DFT results

compound  symmetry  method  shear modulus [GPa]  Young's modulus E [GPa]  lab value
Zn3Pd4Ca2  Cmce  r2SCAN  32  88  -
Ag2GeTe2S  Cmc21  r2SCAN+rVV10  13  35  -
Zn2Cu2Ni9V3  P21/m  r2SCAN  85  224  -
Sr3GeI2  C2/m  r2SCAN  13  33  -
Ti2InLaSb2O12  P2/c  r2SCAN  59  156  -
NbKF6  Fm-3m  PBEsol  5  14  -
Cr5Ga2S8  C2/m  r2SCAN  33  83  -
NaScSi2O6  C2/c  PBEsol  59  149  -
Ra3LaPd4  P21/m  r2SCAN  14  36  -
Cs2TeF6  Fm-3m  r2SCAN+rVV10  6  16  -
Bi3Ca2Sr2K3F20  I41/amd  r2SCAN  31  81  -
Y2LiI3  I4/mmm  r2SCAN  15  35  -
Pd2Ca3C12  P6/mmm  r2SCAN  79  198  -
Al3LiNa6Ge2O12  P1  r2SCAN  37  95  -
ZrCuCsTe3  Cmcm  r2SCAN+rVV10  19  47  -
K2InCr2HfSe8  C2  r2SCAN  14  37  -
diamond cubic Si  Fd-3m  r2SCAN+rVV10  68  166  shear modulus = 64.1 GPa, Young's modulus = 163 GPa (single crystal, listed for {111} crack plane)
Ti9Pt2C8  I4/mmm  r2SCAN  157  390  -
Th2CAs  I-42d  r2SCAN+rVV10  59  151  -
TaZn2AgNa2O6  C2/m  r2SCAN  44  118  -
LaSiTe3  R-3  r2SCAN  8  21  -
Nb3Ru2Ba6TlO18  P-3m1  r2SCAN+rVV10  48  122  -
LaNiO3  P63/mmc  r2SCAN  86  223  -
Os2FeMn  Cmcm  r2SCAN  135  340  -